Computed values

PW6B95-D3(BJ)//ωB97X-D3(BJ) predicts that the gas-phase reaction SiH₂I₂ + HBr → SiH₂BrI + HI has an enthalpy change from reactants to products at 298 K of -8.6 kJ/mol. PBE0-D3(BJ)//ωB97X-D3(BJ) predicts that the gas-phase reaction NiCl₂ + HBr → NiBrCl + HCl (remark: the same calculation in ωB97M-V missed its lab check on transition metals' reaction enthalpies) has an enthalpy change from reactants to products at 298 K of -14.5 kJ/mol. r2SCAN-D4//ωB97X-D3(BJ) predicts that the gas-phase oxidative addition RhCl(CO) + HF → RhHClF(CO) (remark: the same calculation in ωB97M-V missed its lab check on transition metals' reaction enthalpies) has an enthalpy change from reactants to products at 298 K of -58.6 kJ/mol. PW6B95-D3(BJ)//ωB97X-D3(BJ) predicts that the gas-phase reaction MoI₄ + H₂O₂ → Mo(OOH)I₃ + HI (remark: the same calculation in ωB97M-V missed its lab check on transition metals' reaction enthalpies) has an enthalpy change from reactants to products at 298 K of 18.4 kJ/mol. PBE0-D3(BJ)//ωB97X-D3(BJ) gives the gas-phase reaction SnCl₂ + HI → SnClI + HCl an enthalpy change from reactants to products at 298 K of -17.3 kJ/mol. r2SCAN-D4//ωB97X-D3(BJ) predicts that the gas-phase reaction In(NH₂)F₂ + NH₃ → In(NH₂)₂F + HF has an enthalpy change from reactants to products at 298 K of 47.2 kJ/mol. PBE0-D3(BJ)//ωB97X-D3(BJ) gives the gas-phase protolysis Ru(MeCp)2 + HCOOH → Ru(HCOO)(MeCp) + MeCpH (MeCpH: 1-methylcyclopentadiene) (remark: the same calculation in ωB97M-V missed its lab check on transition metals' reaction enthalpies) an enthalpy change from reactants to products at 298 K of 200.6 kJ/mol. PW6B95-D3(BJ)//ωB97X-D3(BJ) predicts that the gas-phase reaction SiH₂Cl₂ + CH₃CH₂OH → SiHCl₂OCH₂CH₃ + H₂ has an enthalpy change from reactants to products at 298 K of -109.6 kJ/mol. PW6B95-D3(BJ)//ωB97X-D3(BJ) gives the gas-phase protolysis Rh(hfac)(CO)2 + (CH3)2NNH2 → Rh(CH3N(CH3)NH)(CO)2 + Hhfac (Hhfac: hexafluoroacetylacetone (enol), hfac: hexafluoroacetylacetonate) (remark: the same calculation in ωB97M-V missed its lab check on transition metals' reaction enthalpies) an enthalpy change from reactants to products at 298 K of 68.2 kJ/mol. ωB97M-V//ωB97X-D3(BJ) gives Ru(dmbd)(CO)₂(g) + HBr(g) → RuH(dmbd)Br(CO)₂(g) (oxidative addition) (dmbd: 2,3-dimethylbutadiene) (remark: this method missed its lab check on transition metals' reaction enthalpies; the path may end in a higher isomer of the product) an enthalpy change from reactants to products at 298 K of -115.5 kJ/mol, a molar Gibbs energy change on reaction at 100 °C and a pressure of 1 bar of -57.3 kJ/mol, a molar Gibbs energy change on reaction at 200 °C and a pressure of 1 bar of -41.7 kJ/mol, a molar Gibbs energy change on reaction at 300 °C and a pressure of 1 bar of -26.2 kJ/mol and a molar Gibbs energy change on reaction at 400 °C and a pressure of 1 bar of -10.9 kJ/mol. r2SCAN-D4//ωB97X-D3(BJ) predicts that the gas-phase protolysis TaF5 + CH3CH2OH → Ta(CH3CH2O)F4 + HF (remark: the same calculation in ωB97M-V missed its lab check on transition metals' reaction enthalpies) has an enthalpy change from reactants to products at 298 K of 10.0 kJ/mol. PW6B95-D3(BJ)//ωB97X-D3(BJ) predicts that the gas-phase ligand exchange Sn(N(CH3)2)4 + Zn(C2H5)2 → Sn(N(CH3)2)3(C2H5) + Zn(N(CH3)2)(C2H5) (remark: not checked against measurements) has an enthalpy change from reactants to products at 298 K of -20.9 kJ/mol.